Simulation summary

Within PET-MAD-S 1.6 (machine-learned potential), Al3PAsSb (P3m1) (remark: without LO-TO splitting) is found to have a highest-frequency Γ mode without LO–TO splitting of 416 1/cm.

Within DFT-LDA, Ge2Ga2Se5 (P-3m1) is found to have a density of states within about 0.2 eV of the Fermi energy of 0.216 states/eV per atom, an elastic stiffness constant C11 of 88.69 GPa, an elastic stiffness constant C12 of 55.57 GPa, an elastic stiffness constant C13 of 30.19 GPa, an elastic stiffness constant C33 of 57.86 GPa and an elastic stiffness constant C44 of 5.98 GPa.

Within PBE+D3(BJ), GaAl3AsSb3 (Cm) (under biaxial strain of -2% in the (100) plane) is found to have a me* of 0.08 m₀.

Fe2Pt2PdNi (Cm) was studied in GGA-PBEsol, where its density of states within about 0.2 eV of the Fermi energy equals 0.895 states/eV per atom, its spin polarization P close to the Fermi level equals -49.39 % and its maximum site-projected spin moment equals 2.957 μB.